DFT results

- amorphous indium gallium oxide with an atomic In:Ga ratio of 2:1, O atom (bonded to 4 In; 3.86 Å from the defect) at interstitial H (charge -1; as a hydroxyl; nearest metals Ga at 2.3 Å, In at 2.4 Å, In at 2.5 Å, In at 2.7 Å and In at 2.8 Å): HSE06 on r²SCAN geometries (remark: such values missed their lab check; a learned potential made the glass; it may ionize in a larger cell; metals trap two of the electrons, and in HSE06 such forms are almost never as stable as charge +1) quadrupole coupling C_Q of ¹⁷O 3.58 MHz